Simulation summary

crystal	case	method	result
gas-phase reaction In(NMe2)2(OiPr) → In(NMe2)2 + OiPr	-	PBE0-D3(BJ)	In-O bond distance to the departing ligand in the reactant complex 1.994 Å; cumulative Wiberg-Mayer bond order of the leaving ligand to the remaining fragment 0.74; compliance-based force constant of the bond that breaks 270 N/m; Bader charge of the leaving ligand in the reactant -0.65 e; De (frozen fragment geometries) 317 kJ mol⁻¹
the gas-phase reaction InCl2(acac) → InCl2 + acac	acac: acetylacetonato	PBE0-D3(BJ)	In-O bond distance to the departing ligand in the reactant complex 2.092 Å; cumulative Wiberg-Mayer bond order of the leaving ligand to the remaining fragment 0.90; Bader charge of the leaving ligand in the reactant -0.62 e; De (frozen fragment geometries) 425 kJ mol⁻¹
gas-phase reaction InMe3(OMe2) → InMe3 + Me2O	-	PBE0-D3(BJ)	In-O bond distance to the departing ligand in the reactant complex 2.446 Å; cumulative Wiberg-Mayer bond order of the leaving ligand to the remaining fragment 0.22; compliance-based force constant of the bond that breaks 38 N/m; Bader charge of the leaving ligand in the reactant 0.03 e; De (frozen fragment geometries) 56 kJ mol⁻¹
gas-phase reaction InMe2(hfac) → InMe2 + hfac	hfac: hexafluoroacetylacetonato	PBE0-D3(BJ)	In-O bond distance to the departing ligand in the reactant complex 2.216 Å; cumulative Wiberg-Mayer bond order of the leaving ligand to the remaining fragment 0.73; Bader charge of the leaving ligand in the reactant -0.78 e; De (frozen fragment geometries) 488 kJ mol⁻¹
gas-phase reaction InCl3(OH2) → InCl3 + H2O	-	PBE0-D3(BJ)	In-O bond distance to the departing ligand in the reactant complex 2.297 Å; cumulative Wiberg-Mayer bond order of the leaving ligand to the remaining fragment 0.27; compliance-based force constant of the bond that breaks 71 N/m; Bader charge of the leaving ligand in the reactant 0.07 e; De (frozen fragment geometries) 90 kJ mol⁻¹